{"formula": "MgHgTe2", "sg": "R3m", "xc": "Boltzmann equation in r²SCAN", "r2SCAN Boltzmann-transport lattice thermal conductivity anisotropy (highest/lowest direction) at 300 K": 1.53, "minimum principal component of κph(300 K) from the BTE at the r²SCAN level [W/(m·K)]": 1.32, "mean relative phonon linewidth at 300 K (r2SCAN) [%]": 5.4, "isotropic average of the lattice thermal conductivity tensor at 300 K (Boltzmann transport, r2SCAN meta-GGA) [W/(m·K)]": 1.78}